Simulation summary

Calculations on monoclinic HgCd₄S₂Se₃ [#8] with Stillinger-Weber (force field) yield a shear modulus (Hill average) of 31.69 GPa, a Young's modulus (Hill average) of 80.17 GPa, a Poisson's ratio (Hill average) of 0.265, a longitudinal speed of sound in a polycrystal of 4.084 km/s, a transverse speed of sound in a polycrystal of 2.309 km/s and an elastic Debye temperature of 256.2 K. With optPBE-vdW, we obtain for Co replacing Ru in tetragonal Ru₂SrGeP [#107] (on 1 of 10 sublattice sites) (remark: doubtful: it includes the strain energy of another functional's geometry) a substitution energy of 0.17 eV.